crystal & space group & method & wavelength at the reflectance minimum [nm] & reflectance at the dip [%] \\
\hline
scandium nickel silicide (Sc$_{6}$NiSi$_{2}$) & #189 & DFT (r2SCAN) & 620 & 38 \\
Ni-Au-Zn compound Ni$_{5}$AuZn$_{6}$ & #65 & DFT (r2SCAN) & 410 & 36 \\
HfPdCu4 & F-43m & DFT (r2SCAN) & 740 & 35 \\
Er-Rh-In compound Er$_{4}$RhIn & #216 & DFT (r2SCAN) & 600 & 45 \\
Y-In-Al compound YInAl & #187 & DFT (r2SCAN) & 600 & 52 \\
pentlandite-type PdCo$_{8}$S$_{8}$ & - & DFT (r2SCAN) & 650 & 55 \\
Au-Ga compound AuGa & #63 & DFT (r2SCAN) & 660 & 55 \\
barium indium silicide (Ba$_{2}$In$_{7}$Si) & #115 & DFT (r2SCAN) & 550 & 58 \\
Hf4RhGa & I422 & DFT (r2SCAN) & 460 & 47 \\
ZnHf$_{4}$PN$_{2}$ & #187 & DFT (r2SCAN) & 400 & 43 \\
Sc-Zr-Ga compound ScZrGa & #107 & DFT (r2SCAN) & 600 & 53 \\
YZr5N6 & C2/m & DFT (r2SCAN) & 400 & 5 \\
lanthanum palladium tin germanide (La$_{2}$Pd$_{4}$SnGe$_{3}$) & #115 & DFT (r2SCAN) & 430 & 33 \\
Cr3Si4 & I4/mmm & DFT (r2SCAN) & 550 & 43 \\
Co-Cu-Ga compound Co$_{3}$Cu$_{2}$Ga$_{8}$ & #65 & DFT (r2SCAN) & 630 & 48 \\
Ba-Mg-Au-Zn compound BaMgAuZn$_{2}$ & #44 & DFT (r2SCAN) & 510 & 54 \\